Computed values

[DFT (r2SCAN)] SrPdZn₂ (space group R3m, rhombohedral): average volume per atom = 22.5 Å³/atom
[r2SCAN+rVV10] C5H6AgClN2O4 (space group P-1): average QTAIM charge of Ag = 0.65 e, average QTAIM charge of C = 0.29 e, average QTAIM charge of O = -1.05 e, average QTAIM charge of N = -1.27 e, average QTAIM charge of H = 0.23 e, average QTAIM charge of Cl = 3.27 e
[DFT (r2SCAN)] CaYCu2Ga4 (space group Amm2): average volume per atom = 17.7 Å³/atom
[DFT (r2SCAN)] ScPt₉Ga₂ (space group P4/mmm, tetragonal): worst-axis resistivity scaling figure of merit ρ0 × λ = 16.2 ×10⁻¹⁶ Ω m²